We ran r2SCAN+rVV10//rev-vdW-DF2 on the dissociation of adsorbed CH2N into adsorbed CH2 and N on Ru(10-15) (remark: the same calculation in rev-vdW-DF2 missed its lab check) and found that its activation barrier from the adsorbed reactant is 0.91 eV.
We ran optB88-vdW//rev-vdW-DF2 on the reaction N2H4* → NH2NH* + H* on Mo(321) (remark: the same calculation in rev-vdW-DF2 missed its lab check) and found that its activation barrier from the adsorbed reactant is 0.66 eV and its energy of the transition state relative to the gas-phase reactant is -1.20 eV.
When the reaction CH3CHC* → CH2CHC* + H* on Ir(211) is calculated with r2SCAN+rVV10//rev-vdW-DF2 (remark: the same calculation in rev-vdW-DF2 missed its lab check), the activation barrier from the adsorbed reactant is 0.39 eV.
When the reaction Rh(EtCp)(chd)* → Rh(cyclo[C(CHCH3)CHCHCHCH])(chd)* + H* on Rh(211) (chd: 1,3-cyclohexadiene) is calculated with rev-vdW-DF2 (remark: this method missed its lab check), the activation barrier from the adsorbed reactant is 0.74 eV and the energy of the transition state relative to the gas-phase reactant is -2.89 eV.
We ran r2SCAN+rVV10//rev-vdW-DF2 on the step Al(acac)(CH3)2_ads → Al(CH3)2_ads + acac_ads on the Al/Co-terminated CoAl(110) slab (acac: acetylacetonate) (remark: the same calculation in rev-vdW-DF2 missed its lab check; the program warned about an electronic state; only an estimate, as no saddle converged; the slab's lower magnetic state isn't used) and found that its activation barrier from the adsorbed reactant is 1.02 eV and its energy of the transition state relative to the gas-phase reactant is -1.40 eV.
We ran r2SCAN+rVV10//rev-vdW-DF2 on the reaction MoCp(NH)* → Mo(NH)* + (Cp)* on Mo/N-terminated β-Mo2N(001) (remark: the same calculation in rev-vdW-DF2 missed its lab check; the saddle has no imaginary mode on a rigid slab; close to its periodic image, so may depend on the cell's size; a much lower path may exist; DFT didn't follow the whole path) and found that its activation barrier from the adsorbed reactant is 1.92 eV.
We ran r2SCAN+rVV10//rev-vdW-DF2 on the surface step SiH3F(ads) → SiH2F(ads) + H(ads) on CsCl-structured RuSi(110) with mixed Ru/Si termination (remark: the same calculation in rev-vdW-DF2 missed its lab check; it probably has a faster way to split) and found that its activation barrier from the adsorbed reactant is 0.47 eV and its energy of the transition state relative to the gas-phase reactant is -1.45 eV.
When the reaction (Cp)* → CHCHCHCHCH* on Al-terminated θ-CuAl2(001) is calculated with optB88-vdW//rev-vdW-DF2 (remark: the same calculation in rev-vdW-DF2 missed its lab check), the activation barrier from the adsorbed reactant is 1.40 eV.